Crystal  Space group  Case  Theory  Remark  Substitution energy E_sub [eV]
FrBrCl3  P1, triclinic  I at the Cl position (I_Cl) (site 5 of 6), sublattice concentration 1/18  hybrid DFT (HSE06)  -  0.39
Hf2GaAs3  P-4m2, tetragonal  Al at the Ga position (Al_Ga), sublattice concentration 1/8  DFT-PBEsol  -  0.00
ZrPt3Al2  P6_3/mmc, hexagonal  Si at the Al position (Si_Al), sublattice concentration 1/12  DFT (r2SCAN)  -  0.98
Hg4SSe3  Pmn2_1, orthorhombic  P at the Se position (P_Se) (site 2 of 2), sublattice concentration 1/12  MACE-MPA-0+D3(BJ) (machine-learned potential)  -  0.86
Nb2Mo2O11  R-3m, rhombohedral  vanadium at the Mo position, sublattice concentration 1/4  r2SCAN+D3(BJ)-ATM  -  1.16
YZr4N4  I4/m, tetragonal  C at the N position (C_N), sublattice concentration 1/16  SOGGA11  doubtful: it includes the strain energy of another functional's geometry  1.13
Co3Si  P63/mmc  Ag substituting for Co, 1 in 18  SevenNet-l3i5 (machine-learned potential)  -  1.94
YCu4Al2  I4/mmm, tetragonal  Ni at the Cu position (Ni_Cu), sublattice concentration 1/16  vdW-DF-C09  doubtful: it includes the strain energy of another functional's geometry  -0.32